DFT results

compound	space group	case	method	remark	result
CuAuAl2Se4	I-4	at a pressure of 2 GPa	LDA	-	directionally averaged hole effective mass (harmonic mean) 0.257 m₀
In2GaB2N5	R3m	-	r²SCAN	-	directionally averaged hole effective mass (harmonic mean) 0.454 m₀
CI2OS	P21/c	-	vdW-DF2	-	directionally averaged hole effective mass (harmonic mean) 1.486 m₀
AuRhO2	R-3m	strained +1.8% in shear between [1-100] and [0001]	r²SCAN	doubtful	directionally averaged hole effective mass (harmonic mean) 2.138 m₀
ilmenite-type LiNbO3	-	-	vdW-DF-cx	-	directionally averaged hole effective mass (harmonic mean) 1.769 m₀
Hg3AsCl3	Pm	-	revTPSS	-	directionally averaged hole effective mass (harmonic mean) 0.136 m₀
HfMnIrGe	F-43m	-	MS2	-	directionally averaged hole effective mass (harmonic mean) 0.317 m₀
Mg3ZnPb2S4Se2	P1	(001)-plane biaxial strain: -0.75%	GGA-PBEsol	-	directionally averaged hole effective mass (harmonic mean) 1.029 m₀; E_strain 0.413 meV atom⁻¹; avg. in-plane stress (+ = tension) -0.311 GPa
Bi2Ge3O9	P63/m	(11-20)-plane biaxial strain: -2.4%	r²SCAN+D3(BJ)	-	directionally averaged hole effective mass (harmonic mean) 1.263 m₀; E_strain 7.910 meV atom⁻¹; avg. in-plane stress (+ = tension) -3.435 GPa
AgCuAl2S4	I-42m	(001)-plane biaxial strain: +1.5%	SCAN	-	directionally averaged hole effective mass (harmonic mean) 0.736 m₀
Ga5Al3Se7S	P3m1	+3% shear strain between [11-20] and [0001]	r²SCAN+D3(BJ)	-	directionally averaged hole effective mass (harmonic mean) 0.612 m₀; E_strain 0.596 meV atom⁻¹; shear component of the stress tensor 0.267 GPa
Al2B4SbPAs4	Cm	-	r²SCAN+rVV10	-	directionally averaged hole effective mass (harmonic mean) 0.244 m₀
TlHgNO3Cl2	P63/mmc	-	GGA-PBEsol	doubtful	directionally averaged hole effective mass (harmonic mean) 8.629 m₀
ordered In0.2Ga0.8N	Cm	at a pressure of 3 GPa	r²SCAN+rVV10	-	directionally averaged hole effective mass (harmonic mean) 0.363 m₀
Cu2ZnHfSe3Te	Cm	-	GGA-PBEsol	-	directionally averaged hole effective mass (harmonic mean) 0.203 m₀
C6H6BrN	P21/m	at 6 GPa	MS1	doubtful	directionally averaged hole effective mass (harmonic mean) 3.026 m₀
TlH2N	P21/m	(001)-plane biaxial strain: +0.5%	vdW-DF2	-	directionally averaged hole effective mass (harmonic mean) 0.820 m₀
C26H10F4S4	P21/c	at a pressure of 0.5 GPa	r²SCAN+D3(BJ)	-	directionally averaged hole effective mass (harmonic mean) 4.558 m₀
Ag3BrI2	Imm2	-	GFN1-xTB (tight binding)	-	directionally averaged hole effective mass (harmonic mean) 0.786 m₀; modulus of rigidity (Hill average) 8.02 GPa; Young's modulus (Voigt–Reuss–Hill average) 22.55 GPa; Poisson's ratio (Voigt–Reuss–Hill average) 0.406; longitudinal acoustic velocity (polycrystalline average) 3.099 km s⁻¹
YScN2	C2	-	r²SCAN	-	directionally averaged hole effective mass (harmonic mean) 0.373 m₀
C10H8Cl2F2N2Pt	P-1	at a pressure of 1.5 GPa	r²SCAN+D3(BJ)-ATM+SOC	doubtful	directionally averaged hole effective mass (harmonic mean) 9.282 m₀
C4H7I2NS2	Cc	at a pressure of 2.5 GPa	r²SCAN+D3(BJ)	doubtful	directionally averaged hole effective mass (harmonic mean) 2.308 m₀
Y6MoO12	R-3	-	r²SCAN	doubtful	directionally averaged hole effective mass (harmonic mean) 2.170 m₀
La2C2N4O	C2/c	-	r²SCAN	doubtful	directionally averaged hole effective mass (harmonic mean) 1.673 m₀